r2SCAN meta-GGA gives SrCdHf2O6 in R3 a volume of 13.2 Å³/atom.